Simulation summary

Within CCSD(T)//ωB97X-D3(BJ), the gas-phase dissociative ionization e⁻ + PH2(NCO) → PH2 + NCO⁺ + 2 e⁻ (remark: not checked against measurements) is found to have a 0 K thermochemical limit for the reaction of 15.21 eV. Within B2GP-PLYP-D3(BJ)//ωB97X-D3(BJ), the gas-phase ion-pair formation e⁻ + GaMe2(tBu) → GaMe(tBu)⁺ + CH3⁻ + e⁻ (remark: not checked against measurements) is found to have a 0 K thermochemical limit for the reaction of 8.87 eV. Within ωB97M-V//ωB97X-D3(BJ), the gas-phase dissociative electron attachment e⁻ + BEt → B⁻ + C2H5 (remark: not checked against measurements) is found to have a 0 K thermochemical limit for the reaction of 3.51 eV. the gas-phase dissociative electron attachment e⁻ + SnMe2F2 → SnMe2F + F⁻ was studied in ωB97M-V//ωB97X-D3(BJ) (remark: not checked against measurements), where its 0 K thermochemical limit for the reaction equals 1.86 eV.